Computed values

AlNiSm₃S₇ [P6₃] by r²SCAN and HSE06 (remark: signs depend on the cell's orientation) -> piezoelectric stress coefficient (e14) -0.03 C/m², piezoelectric stress coefficient (e15) 0.11 C/m², piezoelectric stress coefficient (e31) 0.07 C/m², piezoelectric stress coefficient (e33) -0.98 C/m²